Computed values

ωB97X-D3(BJ) run on gaseous InCl2(NHtBu)⁻, doublet, anion of: (tert-butylamido)dichloroindium finished: highest Hirshfeld atomic spin density on any Cl atom = 0.10, Hirshfeld spin population on the tert-butylamido ligand = 0.11
ωB97X-D3(BJ) run on gaseous Hf(tBu)Cl3⁺, doublet, cation of: (tert-butyl)trichlorohafnium finished: highest Hirshfeld atomic spin density on any Cl atom = 0.03
ωB97X-D3(BJ) run on gaseous SiCl3(NSi2H6)⁻, doublet, anion of: trichloro(disilylamino)silane finished: highest Hirshfeld atomic spin density on any Cl atom = 0.18, Hirshfeld spin population on the disilylamido ligand = 0.05
ωB97X-D3(BJ) run on gaseous SiCl3(OiPr)⁻, doublet, anion of: trichloro(isopropoxy)silane finished: highest Hirshfeld atomic spin density on any Cl atom = 0.19, Hirshfeld spin population on the isopropoxide ligand = 0.03
ωB97X-D3(BJ) run on gaseous GeCl3(StBu)⁻, doublet, anion of: (tert-butanethiolato)trichlorogermane finished: highest Hirshfeld atomic spin density on any Cl atom = 0.21, Hirshfeld spin population on the tert-butanethiolato ligand = 0.10
ωB97X-D3(BJ) run on gaseous ZrCl4(SMe2)⁻, doublet, anion of: tetrachloro(dimethyl sulfide)zirconium finished: highest Hirshfeld atomic spin density on any Cl atom = 0.06, Hirshfeld spin population on the dimethyl sulfide ligand = 0.05
ωB97X-D3(BJ) run on gaseous MoCl5(NHMe2)⁻, triplet, anion of: pentachloro(dimethylamine)molybdenum finished: highest Hirshfeld atomic spin density on any Cl atom = 0.10, Hirshfeld spin population on the dimethylamine ligand = 0.02
ωB97X-D3(BJ) run on gaseous NbCl5(OH2)⁺, doublet, cation of: aquapentachloroniobium finished: highest Hirshfeld atomic spin density on any Cl atom = 0.53, Hirshfeld spin population on the aqua ligand = 0.0
ωB97X-D3(BJ) run on gaseous SnCl3(OSiMe3)⁻, doublet, anion of: trichloro(trimethylsiloxo)tin finished: highest Hirshfeld atomic spin density on any Cl atom = 0.21, Hirshfeld spin population on the trimethylsiloxo ligand = 0.04
ωB97X-D3(BJ) run on gaseous TaCl4(OPh)⁻, doublet, anion of: tetrachloro(phenoxo)tantalum finished: highest Hirshfeld atomic spin density on any Cl atom = 0.06, Hirshfeld spin population on the phenoxo ligand = 0.00
ωB97X-D3(BJ) run on gaseous TiCl4(NMe3)⁻, doublet, anion of: tetrachloro(trimethylamine)titanium finished: highest Hirshfeld atomic spin density on any Cl atom = 0.03, Hirshfeld spin population on the trimethylamine ligand = 0.02
ωB97X-D3(BJ) run on gaseous LaCl3(NH3)⁺, doublet, cation of: amminetrichlorolanthanum finished: highest Hirshfeld atomic spin density on any Cl atom = 0.52, Hirshfeld spin population ρ_s(NH₃) = 0.00
ωB97X-D3(BJ) run on gaseous GeCl3(SMe)⁺, doublet, cation of: trichloro(methanethiolato)germane finished: highest Hirshfeld atomic spin density on any Cl atom = 0.01, Hirshfeld spin population on the methanethiolato ligand = 0.95
ωB97X-D3(BJ) run on gaseous SnCl3(O2CH)⁻, doublet, anion of: trichloro(formato)tin finished: highest Hirshfeld atomic spin density on any Cl atom = 0.21, Hirshfeld spin population on the formato ligand = 0.04
ωB97X-D3(BJ) run on gaseous SiCl3(Me-amd)⁺, doublet, cation of: trichloro(N,N'-dimethylacetamidinato)silane finished: highest Hirshfeld atomic spin density on any Cl atom = 0.01, Hirshfeld spin population on the N,N'-dimethylacetamidinato ligand = 0.96
ωB97X-D3(BJ) run on gaseous SnCl3(NSi2H6)⁻, doublet, anion of: trichloro(disilylamido)tin finished: highest Hirshfeld atomic spin density on any Cl atom = 0.20, Hirshfeld spin population on the disilylamido ligand = 0.05
ωB97X-D3(BJ) run on gaseous SiCl3(NH3), name: amminetrichlorosilicon finished: highest Hirshfeld atomic spin density on any Cl atom = 0.15, Hirshfeld spin population ρ_s(NH₃) = 0.13
ωB97X-D3(BJ) run on gaseous MoCl3Br⁻, quartet, anion of: bromotrichloromolybdenum finished: highest Hirshfeld atomic spin density on any Cl atom = 0.14, Hirshfeld spin density on Br = 0.14
ωB97X-D3(BJ) run on gaseous HfCl3(O2CH)⁺, doublet, cation of: trichloro(formato)hafnium finished: highest Hirshfeld atomic spin density on any Cl atom = 0.50, Hirshfeld spin population on the formato ligand = 0.00
ωB97X-D3(BJ) run on gaseous RuCl3(OH)⁻, quartet, anion of: trichloro(hydroxo)ruthenium finished: highest Hirshfeld atomic spin density on any Cl atom = 0.14, Hirshfeld spin on the coordinated OH group = 0.20
ωB97X-D3(BJ) run on gaseous AsCl2(NHMe)⁻, doublet, anion of: dichloro(methylamino)arsine finished: highest Hirshfeld atomic spin density on any Cl atom = 0.05, Hirshfeld spin population on the methylamido ligand = 0.16
ωB97X-D3(BJ) run on gaseous MoCl4Br, name: bromotetrachloromolybdenum finished: highest Hirshfeld atomic spin density on any Cl atom = 0.07, Hirshfeld spin density on Br = 0.04
ωB97X-D3(BJ) run on gaseous TiCl4(SMe2)⁻, doublet, anion of: tetrachloro(dimethyl sulfide)titanium finished: highest Hirshfeld atomic spin density on any Cl atom = 0.03, Hirshfeld spin population on the dimethyl sulfide ligand = 0.01
ωB97X-D3(BJ) run on gaseous HfCl3I⁺, doublet, cation of: trichloroiodohafnium finished: highest Hirshfeld atomic spin density on any Cl atom = 0.10, Hirshfeld spin density on I = 0.89